DFT results

the gas-phase reaction CHF3 → CF3 + H was studied in ωB97M(2)//PBE0-D3(BJ) (remark: not checked against measurements), where its molar reaction enthalpy at 298 K equals 445.4 kJ/mol.
the gas-phase protolysis Ni(CH2CHCH2)Cp + HI → NiCpI + CH3CHCH2 was studied in r²SCAN-D4//ωB97X-D3(BJ) (remark: the same calculation in ωB97M-V missed its lab check on transition metals' reaction enthalpies), where its ΔH of reaction at 298 K equals -57.6 kJ/mol.
Within r²SCAN-D4//ωB97X-D3(BJ), the gas-phase insertion reaction of SiCl₂ with SiH₂Cl₂ giving SiHCl₂SiHCl₂ is found to have a ΔH of reaction at 298 K of -147.2 kJ/mol.
the gas-phase reaction Al(dmap)Cl2 → AlCl2 + dmap (dmap: 1-dimethylamino-2-propoxide) was studied in rev-vdW-DF2//PBE0-D3(BJ) (remark: not checked against measurements), where its molar reaction enthalpy at 298 K equals 521.4 kJ/mol.
the abstraction SiH₂Cl₂(g) + O(g) → SiHCl₂(g) + OH(g) was studied in r²SCAN-D4//ωB97X-D3(BJ), where its ΔH of reaction at 298 K equals -70.7 kJ/mol.
Within PBE0-D3(BJ), the gas-phase reaction SiH2(CH3)2 → SiH(CH3)2 + H (remark: not checked against measurements) is found to have a molar reaction enthalpy at 298 K of 371.0 kJ/mol and a reaction entropy at 298 K and 1 bar of 125 J/(mol K).
the gas-phase reaction RhCl(CO)₂ + CH₃OH → Rh(CH₃O)(CO)₂ + HCl was studied in PBE0-D3(BJ)//ωB97X-D3(BJ) (remark: the same calculation in ωB97M-V missed its lab check on transition metals' reaction enthalpies), where its ΔH of reaction at 298 K equals 78.5 kJ/mol.
the gas-phase silylation Rh(acac)(cod) + SiH4 → Rh(SiH3)(cod) + Hacac (Hacac: acetylacetone (enol), acac: acetylacetonate, cod: 1,5-cyclooctadiene) was studied in ωB97M-V//ωB97X-D3(BJ) (remark: not checked against measurements), where its ΔH of reaction at 298 K equals 146.5 kJ/mol, its Gibbs free energy change for the reaction at 100 °C and 1 bar equals 121.8 kJ/mol, its Gibbs free energy change for the reaction at 200 °C and 1 bar equals 114.7 kJ/mol, its Gibbs free energy change for the reaction at 300 °C and 1 bar equals 107.6 kJ/mol and its Gibbs free energy change for the reaction at 400 °C and 1 bar equals 100.3 kJ/mol.
Within PBE0-D3(BJ)//ωB97X-D3(BJ), the silyl-transfer reaction TiCl₄ + SiH₂Cl₂ → Ti(SiHCl₂)Cl₃ + HCl in the gas phase (remark: not checked against measurements) is found to have a ΔH of reaction at 298 K of 150.1 kJ/mol.
the gas-phase ligand exchange Ta(CH3)3Cl2 + Al(CH3)3 → Ta(CH3)4Cl + Al(CH3)2Cl was studied in PBE0-D3(BJ)//ωB97X-D3(BJ) (remark: not checked against measurements), where its ΔH of reaction at 298 K equals 25.6 kJ/mol.
Within r²SCAN+rVV10//PBE0-D3(BJ), the gas-phase reaction Al(C2H5)2Br → Al(C2H5) + CH3CH2Br (remark: not checked against measurements) is found to have a molar reaction enthalpy at 298 K of 336.9 kJ/mol.
Within ωB97M-V//PBE0-D3(BJ), the gas-phase reaction Al(C2H5)2Cl → Al(C2H5)(CH2)Cl + CH3 (remark: not checked against measurements) is found to have a molar reaction enthalpy at 298 K of 347.3 kJ/mol.
Within CCSD(T)//ωB97X-D3(BJ), the gas-phase protolysis CuCl + HI → CuI + HCl (remark: the same calculation in ωB97M-V missed its lab check on transition metals' reaction enthalpies) is found to have a ΔH of reaction at 298 K of -42.4 kJ/mol.
the gas-phase reaction SiH2I2 → SiH2I + I was studied in RPBE//PBE0-D3(BJ) (remark: not checked against measurements), where its molar reaction enthalpy at 298 K equals 261.9 kJ/mol.
Within r²SCAN-D4//ωB97X-D3(BJ), Ir(CH₂CHCH₂)(CO)₃ + BH₃ → IrH(CO)₃ + BH₂CH₂CHCH₂ (gas-phase ligand exchange) (remark: not checked against measurements) is found to have a ΔH of reaction at 298 K of -7.9 kJ/mol.
the gas-phase reaction Ru(CH2CHCH2)2(cod) → Ru(CH2CHCH2)(cod) + CH2CHCH2 (cod: 1,5-cyclooctadiene) was studied in ωB97M(2)//PBE0-D3(BJ) (remark: not checked against measurements; far from the other functionals), where its molar reaction enthalpy at 298 K equals 296.2 kJ/mol.